Simulation summary

| crystal | case | functional | remark | result |
|---|---|---|---|---|
| interstitial O atom in the vicinity of the a-La2O3/a-SiO2 interface | 4.4 Å into the amorphous La2O3 from interface 1, bonded to 2 La + 1 Si at charge +2, bonded to 2 La + 1 Si at charge -2 | TASK | one site in one model; includes a wider rearrangement of the stack; the defect moves or rebonds away from this site; its depth differs with its charge; the same calculation in HSE06 missed its lab check | thermodynamic transition level ε(0/-2) relative to the valence band maximum of amorphous La2O3 0.95 eV |
| O vacancy near the amorphous La2O3/amorphous HfO2 interface | 5.8 Å into the amorphous La2O3 from interface 2, at a site bonded to 4 La | DFT-r2SCAN | one site in one model; the glass itself may hold the carrier; a lower electronic state wasn't relaxed; includes a wider rearrangement of the stack; not converged with the cell's size; the same calculation in HSE06 missed its lab check | thermodynamic transition level ε(+1/0) relative to the valence band maximum of amorphous La2O3 3.06 eV |